Relaxed structures from a DFT study of SiH4 adsorbed on Si-terminated MnP-type RhSi(011) (axes b < a < c) precovered with 8.8 Cl per nm²

They can include metastable forms and reference structures, such as a clean host or a free molecule. Learned potentials proposed many of the starting structures, and made any amorphous part.

A slab (Cl14H4Rh48Si49), relaxed in rev-vdW-DF2 with the first 48 atoms held:
115
Lattice="13.2151 0 0 -5.5688 11.9845 0 0 0 27.5" pbc="T T F"
Si 12.645 1.027 6
Si 5.431 1.414 6
Si 7.949 4.023 6
Si 0.735 4.41 6
Si 3.253 7.019 6
Si 9.255 7.406 6
Si -1.443 10.016 6
Si 4.559 10.403 6
Rh 10.353 0.718 6.726
Rh 1.421 2.201 6.726
Rh 5.657 3.714 6.726
Rh 9.94 5.197 6.726
Rh 0.961 6.71 6.726
Rh 5.244 8.194 6.726
Rh -3.735 9.707 6.726
Rh 0.548 11.19 6.726
Rh 3.475 0.243 6.992
Rh 7.711 1.756 6.992
Rh -1.221 3.239 6.992
Rh 3.015 4.752 6.992
Rh 7.298 6.235 6.992
Rh -1.681 7.748 6.992
Rh 2.602 9.231 6.992
Rh 6.838 10.744 6.992
Si 3.701 2.543 7.718
Si 9.702 2.93 7.718
Si -0.995 5.539 7.718
Si 5.006 5.926 7.718
Si 7.524 8.535 7.718
Si 0.31 8.922 7.718
Si 2.828 11.531 7.718
Si -4.386 11.918 7.718
Si 0.161 2.173 8.795
Si 6.162 2.559 8.795
Si 8.68 5.169 8.795
Si 1.466 5.556 8.795
Si 3.984 8.165 8.795
Si -3.23 8.552 8.795
Si -0.712 11.161 8.795
Si 5.289 11.548 8.795
Rh 6.848 0.35 9.521
Rh 11.084 1.863 9.521
Rh 2.152 3.346 9.521
Rh 6.388 4.859 9.521
Rh -2.544 6.343 9.521
Rh 1.692 7.856 9.521
Rh 5.975 9.339 9.521
Rh -3.004 10.852 9.521
Rh 4.247 1.415 9.734
Rh -0.95 8.931 9.713
Rh 8.447 2.935 9.784
Rh -0.458 4.4 9.791
Rh 3.752 5.929 9.789
Rh 8.048 7.381 9.754
Rh 3.361 10.397 9.797
Rh 7.571 11.925 9.8
Si 9.098 0.73 10.518
Si 1.965 1.069 10.482
Si 4.403 3.714 10.513
Si 10.479 4.077 10.513
Si -0.285 6.729 10.466
Si 5.781 7.066 10.505
Si 8.239 9.71 10.51
Si 1.069 10.05 10.513
Si 5.622 0.382 11.642
Si 11.637 0.822 11.612
Si 0.951 3.385 11.604
Si 6.929 3.788 11.593
Si 9.494 6.437 11.647
Si 2.25 6.787 11.594
Si 4.795 9.413 11.606
Si -2.422 9.799 11.704
Rh 3.309 0.15 12.189
Rh -1.688 7.571 12.164
Rh 7.62 1.575 12.285
Rh -1.356 3.116 12.325
Rh 2.924 4.566 12.296
Rh 7.176 6.095 12.263
Rh 2.491 9.065 12.304
Rh 6.767 10.586 12.336
Rh 8.815 8.609 12.437
Rh 0.693 1.151 12.491
Rh 5.002 2.621 12.493
Rh 9.188 4.137 12.453
Rh 0.314 5.611 12.47
Rh 4.53 7.136 12.486
Rh -0.143 10.129 12.469
Rh 4.134 11.616 12.497
Si 9.81 1.982 13.342
Si 5.113 4.952 13.349
Si -1.961 5.354 13.295
Si 0.393 7.931 13.313
Si 6.59 8.248 13.3
Si -4.134 10.926 13.286
Si 1.875 11.222 13.339
Si 2.787 2.185 13.357
Cl 6.363 1.906 14.385
Cl -0.458 2.144 14.4
Cl 1.667 4.959 14.383
Cl 8.018 5.106 14.356
Cl 3.333 8.093 14.389
Cl 5.541 10.981 14.411
Cl -3.939 10.692 15.326
Cl 9.7 2.013 15.402
Cl 2.821 2.106 15.419
Cl 4.996 4.961 15.409
Cl -2.052 5.447 15.353
Cl 0.187 8.098 15.36
Cl 6.764 8.133 15.354
Cl 1.996 11.109 15.4
H -1.045 11.296 15.983
H 5.5 1 17.44
Si -0.829 11.703 17.397
H -0.058 10.642 18.107
H -2.148 11.888 18.068

A slab (Cl14H4Rh48Si49), relaxed in rev-vdW-DF2 with the first 48 atoms held:
115
Lattice="13.2151 0 0 -5.5688 11.9845 0 0 0 27.5" pbc="T T F"
Si 12.645 1.027 6
Si 5.431 1.414 6
Si 7.949 4.023 6
Si 0.735 4.41 6
Si 3.253 7.019 6
Si 9.255 7.406 6
Si -1.443 10.016 6
Si 4.559 10.403 6
Rh 10.353 0.718 6.726
Rh 1.421 2.201 6.726
Rh 5.657 3.714 6.726
Rh 9.94 5.197 6.726
Rh 0.961 6.71 6.726
Rh 5.244 8.194 6.726
Rh -3.735 9.707 6.726
Rh 0.548 11.19 6.726
Rh 3.475 0.243 6.992
Rh 7.711 1.756 6.992
Rh -1.221 3.239 6.992
Rh 3.015 4.752 6.992
Rh 7.298 6.235 6.992
Rh -1.681 7.748 6.992
Rh 2.602 9.231 6.992
Rh 6.838 10.744 6.992
Si 3.701 2.543 7.718
Si 9.702 2.93 7.718
Si -0.995 5.539 7.718
Si 5.006 5.926 7.718
Si 7.524 8.535 7.718
Si 0.31 8.922 7.718
Si 2.828 11.531 7.718
Si -4.386 11.918 7.718
Si 0.161 2.173 8.795
Si 6.162 2.559 8.795
Si 8.68 5.169 8.795
Si 1.466 5.556 8.795
Si 3.984 8.165 8.795
Si -3.23 8.552 8.795
Si -0.712 11.161 8.795
Si 5.289 11.548 8.795
Rh 6.848 0.35 9.521
Rh 11.084 1.863 9.521
Rh 2.152 3.346 9.521
Rh 6.388 4.859 9.521
Rh -2.544 6.343 9.521
Rh 1.692 7.856 9.521
Rh 5.975 9.339 9.521
Rh -3.004 10.852 9.521
Rh 4.248 1.417 9.734
Rh -0.95 8.93 9.713
Rh 8.447 2.936 9.785
Rh -0.458 4.4 9.79
Rh 3.752 5.931 9.788
Rh 8.047 7.382 9.756
Rh 3.362 10.398 9.798
Rh 7.571 11.924 9.802
Si 9.097 0.729 10.522
Si 1.965 1.069 10.481
Si 4.404 3.717 10.509
Si 10.48 4.077 10.512
Si -0.285 6.729 10.465
Si 5.781 7.067 10.507
Si 8.236 9.709 10.514
Si 1.071 10.05 10.509
Si 5.625 0.38 11.645
Si 11.636 0.819 11.613
Si 0.954 3.383 11.603
Si 6.93 3.792 11.594
Si 9.493 6.438 11.647
Si 2.25 6.789 11.595
Si 4.796 9.418 11.608
Si -2.425 9.794 11.699
Rh 3.312 0.148 12.182
Rh -1.69 7.565 12.165
Rh 7.619 1.578 12.29
Rh -1.354 3.112 12.32
Rh 2.926 4.567 12.294
Rh 7.177 6.099 12.27
Rh 2.49 9.068 12.308
Rh 6.768 10.589 12.35
Rh 8.814 8.61 12.442
Rh 0.698 1.149 12.495
Rh 5.002 2.619 12.485
Rh 9.189 4.137 12.453
Rh 0.318 5.607 12.466
Rh 4.529 7.142 12.487
Rh -0.15 10.12 12.456
Rh 4.129 11.617 12.507
Si 9.809 1.982 13.345
Si 5.115 4.958 13.341
Si -1.955 5.347 13.291
Si 0.39 7.928 13.313
Si 6.586 8.254 13.302
Si -4.123 10.926 13.288
Si 1.862 11.223 13.336
Si 2.793 2.182 13.357
Cl 6.375 1.959 14.385
Cl -0.456 2.142 14.398
Cl 1.671 4.948 14.381
Cl 8.049 5.138 14.361
Cl 3.327 8.1 14.394
Cl 5.531 10.987 14.42
Cl -3.836 10.69 15.319
Cl 9.699 2.01 15.406
Cl 2.854 2.087 15.416
Cl 5.011 4.972 15.402
Cl -2.001 5.377 15.354
Cl 0.17 8.074 15.36
Cl 6.752 8.149 15.358
Cl 1.85 11.123 15.399
H -3.288 8.018 16.794
H 8.488 6.149 17.401
Si 9.398 7.207 17.925
H -2.681 6.568 18.648
H 8.645 8.09 18.86

A slab (Cl14H4Rh48Si49), relaxed in rev-vdW-DF2 with the first 48 atoms held:
115
Lattice="13.2151 0 0 -5.5688 11.9845 0 0 0 27.5" pbc="T T F"
Si 12.645 1.027 6
Si 5.431 1.414 6
Si 7.949 4.023 6
Si 0.735 4.41 6
Si 3.253 7.019 6
Si 9.255 7.406 6
Si -1.443 10.016 6
Si 4.559 10.403 6
Rh 10.353 0.718 6.726
Rh 1.421 2.201 6.726
Rh 5.657 3.714 6.726
Rh 9.94 5.197 6.726
Rh 0.961 6.71 6.726
Rh 5.244 8.194 6.726
Rh -3.735 9.707 6.726
Rh 0.548 11.19 6.726
Rh 3.475 0.243 6.992
Rh 7.711 1.756 6.992
Rh -1.221 3.239 6.992
Rh 3.015 4.752 6.992
Rh 7.298 6.235 6.992
Rh -1.681 7.748 6.992
Rh 2.602 9.231 6.992
Rh 6.838 10.744 6.992
Si 3.701 2.543 7.718
Si 9.702 2.93 7.718
Si -0.995 5.539 7.718
Si 5.006 5.926 7.718
Si 7.524 8.535 7.718
Si 0.31 8.922 7.718
Si 2.828 11.531 7.718
Si -4.386 11.918 7.718
Si 0.161 2.173 8.795
Si 6.162 2.559 8.795
Si 8.68 5.169 8.795
Si 1.466 5.556 8.795
Si 3.984 8.165 8.795
Si -3.23 8.552 8.795
Si -0.712 11.161 8.795
Si 5.289 11.548 8.795
Rh 6.848 0.35 9.521
Rh 11.084 1.863 9.521
Rh 2.152 3.346 9.521
Rh 6.388 4.859 9.521
Rh -2.544 6.343 9.521
Rh 1.692 7.856 9.521
Rh 5.975 9.339 9.521
Rh -3.004 10.852 9.521
Rh 4.248 1.417 9.734
Rh -0.95 8.93 9.713
Rh 8.447 2.936 9.785
Rh -0.458 4.4 9.791
Rh 3.752 5.931 9.789
Rh 8.047 7.382 9.755
Rh 3.362 10.398 9.798
Rh 7.571 11.924 9.803
Si 9.098 0.729 10.522
Si 1.964 1.069 10.482
Si 4.404 3.717 10.509
Si 10.48 4.077 10.513
Si -0.285 6.729 10.465
Si 5.781 7.067 10.507
Si 8.236 9.71 10.514
Si 1.071 10.05 10.508
Si 5.625 0.381 11.645
Si 11.636 0.82 11.614
Si 0.953 3.382 11.604
Si 6.93 3.791 11.594
Si 9.493 6.438 11.647
Si 2.25 6.789 11.595
Si 4.797 9.418 11.608
Si -2.425 9.795 11.698
Rh 3.312 0.149 12.183
Rh -1.689 7.566 12.164
Rh 7.619 1.578 12.29
Rh -1.354 3.113 12.323
Rh 2.925 4.566 12.293
Rh 7.177 6.098 12.269
Rh 2.491 9.068 12.307
Rh 6.768 10.589 12.349
Rh 8.814 8.61 12.44
Rh 0.698 1.149 12.497
Rh 5.002 2.62 12.486
Rh 9.189 4.137 12.454
Rh 0.317 5.607 12.466
Rh 4.529 7.141 12.487
Rh -0.149 10.121 12.455
Rh 4.129 11.617 12.508
Si 9.81 1.982 13.345
Si 5.114 4.957 13.342
Si -1.957 5.35 13.292
Si 0.393 7.928 13.31
Si 6.587 8.253 13.301
Si -4.122 10.924 13.287
Si 1.863 11.223 13.336
Si 2.792 2.182 13.358
Cl 6.373 1.957 14.385
Cl -0.455 2.143 14.401
Cl 1.67 4.948 14.38
Cl 8.041 5.13 14.361
Cl 3.333 8.103 14.393
Cl 5.532 10.986 14.42
Cl -3.827 10.677 15.317
Cl 9.699 2.009 15.406
Cl 2.854 2.085 15.416
Cl 5.005 4.973 15.403
Cl -2.022 5.404 15.354
Cl 0.182 8.071 15.357
Cl 6.764 8.148 15.356
Cl 1.851 11.122 15.399
H -2.48 8.462 17.207
H 8.836 6.945 17.321
Si -3.256 7.548 18.091
H -2.36 6.467 18.591
H -3.799 8.319 19.246

A slab (Cl14H4Rh48Si49), relaxed in rev-vdW-DF2 with the first 48 atoms held:
115
Lattice="13.2151 0 0 -5.5688 11.9845 0 0 0 27.5" pbc="T T F"
Si 12.645 1.027 6
Si 5.431 1.414 6
Si 7.949 4.023 6
Si 0.735 4.41 6
Si 3.253 7.019 6
Si 9.255 7.406 6
Si -1.443 10.016 6
Si 4.559 10.403 6
Rh 10.353 0.718 6.726
Rh 1.421 2.201 6.726
Rh 5.657 3.714 6.726
Rh 9.94 5.197 6.726
Rh 0.961 6.71 6.726
Rh 5.244 8.194 6.726
Rh -3.735 9.707 6.726
Rh 0.548 11.19 6.726
Rh 3.475 0.243 6.992
Rh 7.711 1.756 6.992
Rh -1.221 3.239 6.992
Rh 3.015 4.752 6.992
Rh 7.298 6.235 6.992
Rh -1.681 7.748 6.992
Rh 2.602 9.231 6.992
Rh 6.838 10.744 6.992
Si 3.701 2.543 7.718
Si 9.702 2.93 7.718
Si -0.995 5.539 7.718
Si 5.006 5.926 7.718
Si 7.524 8.535 7.718
Si 0.31 8.922 7.718
Si 2.828 11.531 7.718
Si -4.386 11.918 7.718
Si 0.161 2.173 8.795
Si 6.162 2.559 8.795
Si 8.68 5.169 8.795
Si 1.466 5.556 8.795
Si 3.984 8.165 8.795
Si -3.23 8.552 8.795
Si -0.712 11.161 8.795
Si 5.289 11.548 8.795
Rh 6.848 0.35 9.521
Rh 11.084 1.863 9.521
Rh 2.152 3.346 9.521
Rh 6.388 4.859 9.521
Rh -2.544 6.343 9.521
Rh 1.692 7.856 9.521
Rh 5.975 9.339 9.521
Rh -3.004 10.852 9.521
Rh 4.248 1.417 9.734
Rh -0.95 8.93 9.713
Rh 8.447 2.936 9.786
Rh -0.458 4.4 9.79
Rh 3.752 5.931 9.788
Rh 8.047 7.382 9.756
Rh 3.362 10.398 9.798
Rh 7.571 11.924 9.802
Si 9.097 0.729 10.522
Si 1.965 1.069 10.481
Si 4.404 3.717 10.509
Si 10.48 4.077 10.512
Si -0.285 6.729 10.465
Si 5.781 7.067 10.508
Si 8.236 9.709 10.514
Si 1.071 10.05 10.509
Si 5.625 0.38 11.645
Si 11.636 0.819 11.613
Si 0.954 3.383 11.603
Si 6.93 3.792 11.594
Si 9.493 6.438 11.647
Si 2.25 6.789 11.595
Si 4.796 9.418 11.608
Si -2.425 9.794 11.699
Rh 3.312 0.148 12.182
Rh -1.69 7.565 12.165
Rh 7.619 1.578 12.29
Rh -1.354 3.112 12.319
Rh 2.926 4.567 12.294
Rh 7.177 6.099 12.271
Rh 2.49 9.068 12.308
Rh 6.768 10.589 12.349
Rh 8.814 8.61 12.442
Rh 0.698 1.149 12.495
Rh 5.002 2.619 12.485
Rh 9.189 4.137 12.453
Rh 0.318 5.607 12.466
Rh 4.529 7.142 12.488
Rh -0.15 10.12 12.456
Rh 4.129 11.617 12.507
Si 9.81 1.982 13.345
Si 5.115 4.958 13.342
Si -1.955 5.346 13.292
Si 0.39 7.928 13.313
Si 6.586 8.254 13.302
Si -4.123 10.926 13.287
Si 1.862 11.223 13.336
Si 2.793 2.181 13.357
Cl 6.375 1.96 14.385
Cl -0.456 2.142 14.398
Cl 1.671 4.948 14.381
Cl 8.05 5.138 14.362
Cl 3.327 8.1 14.394
Cl 5.531 10.987 14.42
Cl -3.838 10.691 15.319
Cl 9.699 2.009 15.406
Cl 2.854 2.087 15.416
Cl 5.011 4.972 15.402
Cl -1.998 5.373 15.354
Cl 0.169 8.073 15.36
Cl 6.752 8.149 15.359
Cl 1.85 11.123 15.399
H -3.29 8.006 16.771
H 8.505 6.135 17.416
Si 9.403 7.214 17.918
H -2.671 6.604 18.658
H 8.638 8.11 18.832

A slab (Cl14H4Rh48Si49), relaxed in rev-vdW-DF2 with the first 48 atoms held:
115
Lattice="13.2151 0 0 -5.5688 11.9845 0 0 0 27.5" pbc="T T F"
Si 12.645 1.027 6
Si 5.431 1.414 6
Si 7.949 4.023 6
Si 0.735 4.41 6
Si 3.253 7.019 6
Si 9.255 7.406 6
Si -1.443 10.016 6
Si 4.559 10.403 6
Rh 10.353 0.718 6.726
Rh 1.421 2.201 6.726
Rh 5.657 3.714 6.726
Rh 9.94 5.197 6.726
Rh 0.961 6.71 6.726
Rh 5.244 8.194 6.726
Rh -3.735 9.707 6.726
Rh 0.548 11.19 6.726
Rh 3.475 0.243 6.992
Rh 7.711 1.756 6.992
Rh -1.221 3.239 6.992
Rh 3.015 4.752 6.992
Rh 7.298 6.235 6.992
Rh -1.681 7.748 6.992
Rh 2.602 9.231 6.992
Rh 6.838 10.744 6.992
Si 3.701 2.543 7.718
Si 9.702 2.93 7.718
Si -0.995 5.539 7.718
Si 5.006 5.926 7.718
Si 7.524 8.535 7.718
Si 0.31 8.922 7.718
Si 2.828 11.531 7.718
Si -4.386 11.918 7.718
Si 0.161 2.173 8.795
Si 6.162 2.559 8.795
Si 8.68 5.169 8.795
Si 1.466 5.556 8.795
Si 3.984 8.165 8.795
Si -3.23 8.552 8.795
Si -0.712 11.161 8.795
Si 5.289 11.548 8.795
Rh 6.848 0.35 9.521
Rh 11.084 1.863 9.521
Rh 2.152 3.346 9.521
Rh 6.388 4.859 9.521
Rh -2.544 6.343 9.521
Rh 1.692 7.856 9.521
Rh 5.975 9.339 9.521
Rh -3.004 10.852 9.521
Rh -0.455 4.406 9.724
Rh 3.752 5.947 9.73
Rh 4.237 1.406 9.791
Rh 8.444 2.936 9.784
Rh 8.058 7.403 9.79
Rh -0.942 8.915 9.805
Rh 3.363 10.394 9.782
Rh 7.561 11.909 9.752
Si 9.114 0.734 10.506
Si 1.94 1.085 10.502
Si 4.398 3.734 10.47
Si 10.491 4.072 10.47
Si 5.767 7.061 10.502
Si 8.228 9.724 10.494
Si 1.089 10.05 10.508
Si -0.282 6.676 10.585
Si 5.671 0.408 11.601
Si 6.924 3.779 11.589
Si 9.474 6.393 11.6
Si 2.212 6.741 11.64
Si 4.767 9.372 11.593
Si -2.442 9.796 11.595
Si 11.663 0.851 11.651
Si 0.94 3.456 11.721
Rh -1.383 3.173 12.199
Rh 3.005 4.55 12.184
Rh 6.759 10.577 12.25
Rh 3.354 0.102 12.301
Rh 7.658 1.573 12.317
Rh 7.156 6.073 12.267
Rh -1.785 7.583 12.341
Rh 2.466 9.07 12.283
Rh 0.705 1.149 12.435
Rh 9.187 4.133 12.442
Rh 4.141 11.569 12.443
Rh 5.022 2.603 12.464
Rh 4.513 7.13 12.479
Rh 8.813 8.605 12.469
Rh -0.173 10.147 12.478
Rh 0.299 5.651 12.635
Si 9.933 1.974 13.292
Si 2.723 2.33 13.258
Si 5.063 4.942 13.348
Si -1.975 5.209 13.341
Si 6.586 8.213 13.33
Si -4.263 10.955 13.278
Si 1.926 11.231 13.329
Si 0.428 7.974 13.373
Cl 7.987 5.08 14.342
Cl 5.508 10.91 14.345
Cl 6.396 1.985 14.387
Cl -3.035 8.045 14.398
Cl 3.28 8.032 14.384
Cl -1.334 11.176 14.384
H 0.747 5.192 14.576
Cl 2.674 2.247 15.323
Cl -4.447 11.077 15.334
Cl 10.054 1.909 15.351
Cl 4.974 4.952 15.41
Cl -2.173 5.162 15.404
Cl 6.649 8.113 15.392
Cl 0.252 8.184 15.427
Cl 2.011 11.163 15.39
Si 0.884 4.882 16.099
H 0.322 3.523 16.302
H 2.336 4.972 16.395
H 0.142 5.88 16.899
